First-principles data

We ran r²SCAN+rVV10 on one Y atom on a substrate-free 1H-MoSe2 single layer with an isolated Se vacancy in the upper atomic plane of Se (adsorption site on approach from below) and found that its net Bader charge of Y is 1.38 e, its Hirshfeld-partitioned spin magnetization on Y is 0.76 μ_B, its spin moment of the whole cell (N↑ − N↓) is 3 μ_B and its shortest Y–Se distance d_min is 2.63 angstrom. When Y(Zr) in monoclinic HfZrO4 (HZO) (Pc) (polar orthorhombic phase, Hf and Zr in alternate (001) planes, charge -1, atom: Y with 7 O at 2.15 to 2.35 Å, part of the defect) is calculated with r2SCAN meta-GGA, the ground-state Bader charge of Y is 2.24 e. When interstitially incorporated Y in amorphous Si4O5N2 (defect charge +2, energetically preferred site of each cell, arithmetic mean over cells) is calculated with r2SCAN meta-GGA (remark: a learned potential made the glass), the net Bader charge of Y is 2.28 e and the spin moment of the whole cell (N↑ − N↓) is 1 μ_B. We ran r2SCAN meta-GGA on Y_W in a-W2N (average over sites) (remark: a learned potential made the glass) and found that its net Bader charge of Y is 1.44 e, its Bader atomic volume of Y is 12.9 Å3, its magnetic moment per Y atom is 0.0 μ_B and its first-neighbour distance of the Y atom is 2.45 angstrom. We ran r²SCAN on r²SCAN+rVV10 geometries on a surface Y atom (bonded to 3 O and 4 F; 1.2 Å below the surface's top heavy atom; one of 5 alike) of fluorinated cubic Y2O3(111) (bixbyite structure, θ_F = 9.3 nm⁻²) (remark: one of several forms of this termination) and found that its Bader charge on Y in the ground state is 2.28 e, its q_Bader(Y) with the core hole (hole charge included) is 2.62 e and its full span of initial-state Y 3d5/2 XPS shifts within the set of like atoms (highest − lowest) is 0.20 eV. We ran r²SCAN+rVV10 on one Y atom on free-standing monolayer 1H-MoS2 with O in place of one S of the upper face (where it lands from above) and found that its net Bader charge of Y is 1.86 e, its Hirshfeld-partitioned spin magnetization on Y is 0.13 μ_B, its spin moment of the whole cell (N↑ − N↓) is 1 μ_B, its shortest Y–O distance d_min is 1.97 angstrom, its shortest Y–S distance d_min is 2.60 angstrom and its shortest Y–Mo distance d_min is 3.03 angstrom. We ran r2SCAN meta-GGA on interstitially incorporated Y in amorphous InGaZnO4 (defect charge +3, energetically preferred site of each cell, arithmetic mean over cells) (remark: a learned potential made the glass) and found that its net Bader charge of Y is 2.28 e and its spin moment of the whole cell (N↑ − N↓) is 0 μ_B. We ran r2SCAN meta-GGA on Y on Ru's site at the coherent twin boundary on (111) in Ru (Fm-3m) and found that its Bader charge of Y at the site nearest the fault plane is 1.48 e, its d_NN(Y), site closest to fault plane is 2.748 angstrom, its Bader charge of Y far from the fault is 1.52 e, its nearest-neighbor distance of Y far from the fault is 2.801 angstrom and its V_rel (far from the fault) is 11.6 Å3.